Ge substituted at the Ru position in non-crystalline Ru<sub>37</sub>Ta<sub>37</sub>N<sub>26</sub>, mean over sites by DFT (r2SCAN) (remark: not checked against measurements; a learned potential made the glass; some hops end in hardly any well; only 1 site gave a value; sites were chosen for an easy hop of the host's atom) -> barrier to hop into a neighbouring Ru vacancy 1.32 eV
gas-phase reaction Mo(CO)5 + B(OH)(OSiH3)2 → MoH(OB(OSiH3)2)(CO)5, second reactant: a molecular model of boron's hydroxyl; surface modeled: silica by ωB97X-D3(BJ) (remark: the path may end in a higher isomer of the product) -> zero-point contribution to the reaction enthalpy -7.6 kJ/mol
breakdown of CCH<sub>2</sub>CHCCCHCHC already adsorbed on iridium (100) into CCH<sub>2</sub>CHCC* and CHCHC* by rev-vdW-DF2 -> C-C distance in the transition state (breaking bond) 2.23 Å, magnitude of the transition state's imaginary frequency (rigid slab) 211 cm-1, net Bader charge on the adsorbate in the transition state -0.97 e, zero-point correction to the forward barrier -0.09 eV
single hydrogen atom at an oxygen vacancy site in amorphous In-W-Zn oxide, cation ratio In:W:Zn = 3:1:2, charge +1, with H bonded to Zn at 1.68 Å, In at 1.89 Å, and 2.53 Å from the nearest O by DFT (r2SCAN) (remark: a learned potential made the glass; this method's wavenumbers just missed their lab check) -> highest harmonic wavenumber of H 1591 cm-1, Bader charge of H -0.45 e
Ti (P6<sub>3</sub>/mmc), Ca diffusion by exchange with a vacancy, on Ti's site, paired with a vacancy of Ti by optB86b-vdW on r²SCAN geometries (remark: the same calculation in r2SCAN missed its lab check on differences between solutes; a structure wasn't relaxed in its final electronic state) -> activation energy of diffusion with equilibrium vacancies 2.41 eV, activation energy of diffusion at a fixed vacancy concentration 0.23 eV
zircon-type HfSiO<sub>4</sub>, substitutional Sb on the Hf site, net spin 0 μB at charge -3 and 1 μB at charge -4 by DD-r²SCAN (remark: one charge is never the lowest (negative U); such values missed their lab check) -> relaxation energy (charge -3, from the geometry of charge -4) 1.59 eV, Huang Rhys factor (charge -3, from the geometry of charge -4) 50, effective phonon energy (charge -3, along the -3/-4 configuration coordinate) 27 meV, relaxation energy (charge -4, from the geometry of charge -3) 1.36 eV, Huang Rhys factor (charge -4, from the geometry of charge -3) 44, effective phonon energy (charge -4, along the -3/-4 configuration coordinate) 26 meV
Al<sub>3</sub>Sc (Pm-3m), random distribution of Sb on the Al sublattice, 2.9 per 100 lattice sites, or 4% of the Al sites, atoms at rest, averaged over directions by PBEsol + Kubo-Greenwood (remark: the extrapolation to zero broadening is over 20% unsure) -> residual resistivity 9.0 μΩ cm, residual resistivity per defect concentration 3.1 μΩ cm per % of sites
splitting of chemisorbed SiIOH into adsorbed SiOH and an iodine adatom on Si-terminated Mo<sub>5</sub>Si<sub>3</sub>(110) by rev-vdW-DF2 (remark: this method missed its lab check) -> activation barrier from the adsorbed reactant 0.29 eV
atomic hydrogen on Rh(211) at a preadsorbed hfac coverage of 1.7 nm⁻², 1.78 nm² cell, hfac: hexafluoroacetylacetonate by rev-vdW-DF2 (remark: the layer has a lower arrangement that the search missed; the search may have missed a lower arrangement of the layer) -> shortest bond from adsorbate H to surface Rh 1.76 Å
GaN (P63mc), recoiling N atom, wurtzite structure, bonded to 4 Ga, 192-atom cell at 0 K, kicked about 3° off the line of one of its bonds, away from that neighbour, 68° from pointing at a bonded neighbour, 107° from the c axis, on a line that passes 1.4 Å from the N atom 4.3 Å ahead, one trajectory after a recoil of 17.2 eV by PBEsol on r²SCAN geometries (remark: not checked against measurements) -> potential energy over the perfect crystal's (at the trajectory's highest frame) 12.95 eV
amorphous In-Ga mixed oxide with a molar In-to-Ga ratio of 2:1, O atom (neighbours Ga at 2.13 Å (which has 6 O), In at 2.14 Å (6 O), In at 2.18 Å (7 O), In at 2.23 Å (6 O)), defect-free, quenched sample 2, 1 eV broadening, energy scale calibrated to ZnO's measured peak by r²SCAN with a full core hole (remark: not checked against measurements; a learned potential made the glass) -> peak cross-section of the O K-edge absorption (1st of 3 peaks) 1.02 Mb, peak cross-section of the O K-edge absorption (2nd of 3 peaks) 0.91 Mb, peak cross-section of the O K-edge absorption (3rd of 3 peaks) 0.84 Mb
diamond cubic Si (Fd-3m), substitutional N dopant complexed with a substitutional S dopant, charge 0, spin 1/2, about C3v symmetry, nucleus: Si with 4 Si at 2.35 to 2.41 Å, 5.92 Å from the atom with the most spin, mean of 6 alike by hybrid DFT (HSE06) (remark: the cell is far too small for this state; sensitive to the k-mesh; rough, as it's sensitive to the k-mesh; the isotropic part lacks core polarization) -> principal ²⁹Si hyperfine value (smallest in size) -12.4 MHz, principal ²⁹Si hyperfine value (middle in size) -13.0 MHz, principal ²⁹Si hyperfine value (largest in size) -14.1 MHz
bare, unpassivated amorphous Al<sub>2</sub>O<sub>3</sub>, surface O atom (bonded to 2 Al, and to Ga of the adsorbate; 0.2 Å below the adsorbate-free surface's top heavy atom) beside reacted GaMe3 (split into C2H6Ga (on O) and CH3 (on Al)), coverage 0.90 per nm² by r²SCAN+rVV10 (remark: one small patch, and a learned potential made the glass; other products may be lower) -> shortest bond length O-Al 1.79 Å, longest bond length O-Al 1.83 Å, bond length O-Ga (to the adsorbate) 1.92 Å
zinc-blende Si<sub>0.5</sub>Ge<sub>0.5</sub>, interstitial W, an ordered alloy, charge +1, spin 1/2, about C3v symmetry, nucleus: Si with 4 Ge at 2.39 to 2.41 Å, 4.6 Å from the atom with the most spin, mean of 6 alike by hybrid DFT (HSE06) (remark: sensitive to the k-mesh; the isotropic part lacks core polarization) -> isotropic ²⁹Si hyperfine coupling a 4.40 MHz, axial ²⁹Si hyperfine coupling b (A∥ = a + 2b) 0.28 MHz
single Zr adatom at a close-packed step on vicinal Ta(110) by r²SCAN+rVV10 (remark: this method missed its lab check on metal adatoms; the slab's magnetism may be an artefact) -> adsorption energy at the step's foot, from the free atom (negative if bound) -6.664 eV
first intermediate in the aqueous cleavage of the Si-O bond of Si(NH2)3-OSiH3 (a cluster model of silicon oxynitride) by F⁻ with NH4⁺, 3 further explicit waters, etchant at 1 mol/L, its parts already together, associative path; at this point: adduct by ωB97M-V/SMD//B3LYP-D4 -> Si-O Wiberg bond order (bond to the leaving group) 0.55, intrinsic atomic orbital charge on the central Si 1.76 e, intrinsic atomic orbital charge on the leaving O -1.02 e
4H-SiC (P6<sub>3</sub>mc), C self-interstitial complexed with interstitial O, net spin 1 μB at charge -1 and 0 μB at charge -2 by DFT (r2SCAN) -> mass-weighted displacement ΔQ between the charge states (-1/-2) 2.89 amu^½ Å, largest displacement of an atom between the charge states (-1/-2) 0.45 Å
amorphous mixed oxide of indium, gallium and zinc in the atomic proportions 5:1:6, O atom (bonded to 2 In and 2 Zn; 3.05 Å from the defect) at interstitial H (charge -1; as a hydroxyl; nearest metals In at 2.6 Å, In at 2.6 Å, In at 2.6 Å, Ga at 2.7 Å and Zn at 2.9 Å) by DFT (r2SCAN) (remark: not checked against measurements; a learned potential made the glass; it may ionize in a larger cell; metals trap two of the electrons, and in HSE06 such forms are almost never as stable as charge +1; includes a lasting rearrangement of the glass; without the cell's charged background, about 0.2 eV higher per unit of positive charge; with the core hole its sign may differ) -> initial-state O 1s binding-energy shift (relative to its element's mean in the defect-free film) 0.07 eV, initial-state O 1s binding-energy shift (relative to the same atom without the defect) 0.08 eV
single Cu adatom at a close-packed step on vicinal Nb(110) by transition-state theory on r²SCAN+rVV10 with PBEsol's prefactor (remark: this method missed its lab check on barriers; the program warned about an electronic state; the slab's magnetism may be an artefact) -> rate per path of hopping on the terrace (25 °C) 1.8e+07 s⁻¹, rate per path of hopping on the terrace (100 °C) 1.7e+08 s⁻¹, rate per path of hopping on the terrace (250 °C) 2.2e+09 s⁻¹, rate per path of hopping on the terrace (400 °C) 9.1e+09 s⁻¹
monoclinic HfO<sub>2</sub>, substitutional Si on the Hf site complexed with substitutional W on the Hf site, in its lowest form at each charge by DD-r²SCAN (remark: not checked against measurements) -> relaxation volume (charge +2, Fermi level at the valence band top) -7.9 Å³, relaxation volume (charge +2, Fermi level at the conduction band bottom) -5.4 Å³, slope of the formation energy with tensile biaxial strain in the (001) plane (charge +2, Fermi level at the valence band top) 210 meV/%, slope of the formation energy with tensile strain under uniaxial stress along [100] (charge +2, Fermi level at the valence band top) 89 meV/%
gaseous Rh(CO)(NCMe), name: (acetonitrile)(carbonyl)rhodium by ωB97M-V//ωB97X-D3(BJ) (remark: not checked against measurements) -> adiabatic electron affinity (the anion is rearranged) 1.35 eV
missing O atom with S added, near the boundary of amorphous Al<sub>2</sub>O<sub>3</sub> on amorphous In<sub>3</sub>GaZn<sub>2</sub>O<sub>8</sub>, 0.4 Å into the amorphous In3GaZn2O8 from interface 1 by DFT (r2SCAN) (remark: one site in one model; a metastable level in HSE06; the glass itself may hold the carrier; the passivant doesn't stay bonded at the defect; includes a wider rearrangement of the stack; an unsure charge correction; its depth differs with its charge; the same calculation in HSE06 missed its lab check) -> transition level above valence band of amorphous In3GaZn2O8 (+6/+5) 1.18 eV
a Si dangling bond (backed by three Si) with Sb in place of the Si near the interface of HfO2 on Si(001), 0.6 Å into the Si from interface 1, the upper (001) face of Si against HfO2 by hybrid DFT (HSE06) (remark: one site in one model; shallow levels aren't counted) -> stable charge across the gap of Si 0.00 e
low-cristobalite SiO<sub>2</sub>(101) (single-silanol coverage: 4.9 nm⁻²), band of the Si-O stretch of OH bonded to Si (mixed with the bend of OH bonded to Si; motion of the slab's own bonds; 8 modes per cell) at the reacting site before the step O-H* + MoCl5 → O-MoCl4* + HCl, 1.6 nm² cell by rev-vdW-DF2 (remark: such values missed their lab check in r2SCAN+rVV10) -> harmonic wavenumber (intensity-weighted mean) 898 cm-1